Calculated properties

* CaFeGe2Mn(105) surface in I-4m2, #119: DFT-r2SCAN surface energy 1.1 J/m²
* AgGe2Sc2(301) surface in P4/mbm, #127: DFT-r2SCAN surface energy 1.2 J/m²
* C2ONSF in Pca21, (103) surface: r2SCAN+rVV10 surface energy 0.1 J/m²
* HfS4Sr2(100) surface in Pbca, #61: DFT-r2SCAN surface energy 0.6 J/m²
* Ge4STe3(210) surface in Pmn21, #31: DFT-r2SCAN surface energy 0.2 J/m²
* FeSi2 (iron disilicide) in Cmce, #64, (201)-oriented surface, spin polarisation off: DFT-r2SCAN surface energy 2.3 J/m²
* body-centered cubic vanadium(110) surface: DFT-r2SCAN surface energy 2.6 J/m²; vs expt.: V (bcc, Im-3m): mean surface energy 2.5 J/m²
* LuTe3 (lutetium tritelluride) in Cmcm, #63, (010)-oriented surface: optB86b-vdW surface energy 0.2 J/m²
* CuV2(011) surface in Immm, #71: DFT-r2SCAN surface energy 2.4 J/m²
* CdSTe4Zn4(100) surface in Imm2, #44: DFT-r2SCAN surface energy 0.3 J/m²
* Zn16Ge15SiAs8P24 in P1, (11-2) surface: DFT-r2SCAN surface energy 0.9 J/m²
* Y3TaN4 in Cmmm, (010) surface: r2SCAN+rVV10 surface energy 1.5 J/m²
* hexagonal Sb2Te(01-13) surface in P-3m1, #164: r2SCAN+D4 surface energy 0.4 J/m²
* As8Ga7In(100) surface in F-43m, #216: DFT-r2SCAN surface energy 0.9 J/m²
* V3MoO6 in R3, (11-20) surface: DFT-r2SCAN surface energy 1.6 J/m²
* GeSc2Te4(40-1) surface in C2/m, #12: DFT-r2SCAN surface energy 0.2 J/m²
* dhcp La in P63/mmc, (20-23) surface: r2SCAN+rVV10 surface energy 0.9 J/m²
* AlTaZn(011) surface in Amm2, #38: DFT-r2SCAN surface energy 2.2 J/m²
* TaAl2 in Pnma, (012) surface: DFT-r2SCAN surface energy 1.9 J/m²
* MnSiV6(111) surface in Pm-3, #200: DFT-r2SCAN surface energy 2.7 J/m²
* AgCuSnTe4Zn(211) surface in I-4, #82: r2SCAN+rVV10 surface energy 0.5 J/m²
* Ga15Sn8NbO32 in P1, (101) surface: DFT-r2SCAN surface energy 0.6 J/m²
* wurtzite-derived zinc antimony nitride(310) surface: r2SCAN+rVV10 surface energy 1.8 J/m²
* SiY2Zn5(150) surface in Cmcm, #63: r2SCAN+rVV10 surface energy 1.5 J/m²
* Nb2Ta5W5(010) surface in C2/m, #12: DFT-r2SCAN surface energy 2.9 J/m²
* C2N3Ti8(20-1) surface in C2/m, #12: DFT-r2SCAN surface energy 2.0 J/m²
* Ge3Mo5(101) surface in I4/mcm, #140: DFT-r2SCAN surface energy 1.8 J/m²
* Ag8F28NbSc3Zn4(001) surface in P1, #1: DFT-r2SCAN surface energy 0.4 J/m²
* InZn2Zr2(211) surface in P4/mbm, #127: DFT-r2SCAN (remark: perhaps lowered by a distortion) surface energy 1.7 J/m²
* Ge3Te4 in R-3m, (10-14) surface: DFT-r2SCAN (remark: perhaps lowered by a distortion) surface energy 0.2 J/m²
* BaO16Ta6(031) surface in Amm2, #38: DFT-r2SCAN surface energy 1.1 J/m²
* LaMn2O8Sr3(001) surface in Amm2, #38: DFT-r2SCAN surface energy 0.8 J/m²